Simulation summary

* ordered Sn1.5Ge1.5Pb2 (R3m, No. 160): GGA-PBEsol volume per atom 33.4 Å³/atom
* Ag3Al5 (P-6m2, No. 187): PET-OMat-S (machine-learned potential) c44 9.22 GPa, Poisson's ratio (Hill) 0.389, aggregate compressional wave velocity VP 4.388 km s⁻¹, speed of sound (shear waves, polycrystal) 1.869 km s⁻¹, Debye temperature (elastic) 245.5 K
* MgH2CdO2Cl2 (P3m1, No. 156): r²SCAN ε(0) 7.2
* L12 Ni3Fe (Pm-3m, No. 221), -2% [110] uniaxial strain: r²SCAN (remark: without LO-TO splitting) top zone-centre optical mode 306 cm^-1
* metallic silver, +1.5% isotropic strain within the (110) plane: r²SCAN intrinsic resistivity at 300 K 1.9 uOhm cm; vs measured: unstrained Ag (Fm-3m): resistivity 1.6 μΩ cm (300 K)
* ordered Mo0.5W1.5Nb (P4/mmm, No. 123): DFT-LDA density of states within about 0.2 eV of the Fermi energy 0.431 states/eV per atom
* V6WSi (Pm-3, No. 200): GGA-PBEsol intrinsic resistivity at 300 K 64.2 uOhm cm
* RbBeSb (P-6m2): PET-OMAD-S (machine-learned potential) bulk modulus B 32 GPa
* ordered Hf0.5Zr0.5O (P321, No. 150): LAK calculated VBM–CBM gap 0.00 eV
* Ga2Si2O7 (Fd-3m, No. 227): HSE volume per atom 8.5 Å³/atom
* KMg4Bi3 (R-3m, No. 166): r²SCAN (remark: without LO-TO splitting) top zone-centre optical mode 288 cm^-1
* SrYPt2Ga2 (P-3m1, No. 164): SOGGA density of states within about 0.2 eV of the Fermi energy 0.554 states/eV per atom
* Sc2HfC2 (Immm, No. 71): r²SCAN density of states within about 0.2 eV of the Fermi energy 0.315 states/eV per atom
* LaRh2Zn3 (P6/mmm, No. 191): PET-MAD-S 1.6 (machine-learned potential) volume per atom 17.4 Å³/atom
* ordered SrS0.5Se0.5 (R-3m, No. 166): MS0 calculated direct band gap 3.451 eV
* ordered Si0.5Ge0.5N (Pmn2_1, No. 31): GGA-PBEsol volume per atom 13.6 Å³/atom